Simulation summary

[PBEsol] intermetallic Y3Co2Ga (No. 123), (001) in-plane biaxial strain of -2.25% (remark: without LO-TO splitting): top zone-centre optical mode = 200 cm⁻¹